Compound  Case  Method  Remark  Thermodynamic transition level ε(0/-2) relative to the Si valence band maximum [eV]
O interstitial near the Si(001) interface with HfO₂  0.9 Å into the amorphous HfO2 from interface 2, the lower (001) face of Si against HfO2, bonded to 1 Hf + 1 Si at charge 0, bonded to 1 Hf + 1 Si at charge -2  HISS  one site in one model; one charge is only metastable; the glass itself may hold the carrier; the defect moves or rebonds away from this site; the same calculation in HSE06 missed its lab check  2.07